Calculated properties

Compound & System & Functional & Remark & Binding energy (positive if bound) relative to a free H atom and a free OH radical (charge 0 before and after) [eV] & Binding energy (positive if bound) relative to a free H atom and a free OH radical (Fermi level at the VBM of Si) [eV] & Binding energy (positive if bound) relative to a free H atom and a free OH radical (Fermi level at mid-gap of Si) [eV] & Binding energy (positive if bound) relative to a free H atom and a free OH radical (Fermi level at the CBM of Si) [eV] \\
\hline
regular Si-Si bond with added H and OH near the interface of SiO2 on Si(001) & distance from interface 2 into the amorphous SiO$_{2}$: 0.2 Å & r²SCAN & one site in one model; a lower structure may be missing; its depth differs with its charge; not checked against measurements & 5.68 & 5.68 & 5.68 & 5.68 \\